- GdBi23Cu8O48 in C2, #5: r2SCAN+U formation energy from the elements -1.23 eV per atom
- Na3Ta8N12 in C2/m, #12, (13-3) surface plane: DFT (r2SCAN) work function φ 2.70 eV
- LiAlO2 in I41/amd: DFT (r2SCAN) magnetic moment 0.00 Bohr magnetons per atom
- La4Pd2ThTe8 in I-4: r2SCAN+rVV10 bulk modulus B0 55 GPa